According to PBE0, Mn substituting for Co in Rb2CoSe2 in Ibam (1 in 6) (remark: not the ground state) has a calculated widest gap near the Fermi level of 3.355 eV, a calculated gap between filled and empty levels of 3.355 eV, a net spin moment of the cell of 20 μB and a largest spin moment on one atom of 4.521 μB.

According to DD-r2SCANH, MgIn2GeN4 in I-42m has a calculated widest gap near the Fermi level of 2.300 eV and a calculated gap between filled and empty levels of 2.300 eV.